Calculated properties

| compound | symmetry | theory | result |
|---|---|---|---|
| GaVO4 (gallium vanadate) | I4_1md, No. 109 | HSE06 | calculated minimum direct band gap 2.05 eV |
| CaGdMg6 | Fm-3m, No. 225 | r2SCAN | E_f -0.1 eV/atom |
| Nb4O3 | Pm-3m, No. 221 | PBE | net magnetization 0.0 μB/atom |
| RuP3 | P-1, No. 2 | HSE06 with spin-orbit coupling | Eg (HSE06+SOC) 1.95 eV; HSE06 spin-splitting energy ΔE at the VBM 0.000 meV; Rashba spin-orbit coupling parameter at the top of the valence band in HSE06 0.00 eV Å; HSE06 spin-splitting energy ΔE at the CBM 0.000 meV; CBM Rashba splitting coefficient calculated with HSE06 0.00 eV Å; ΔE_valley (VBM, HSE06) 0.000 meV |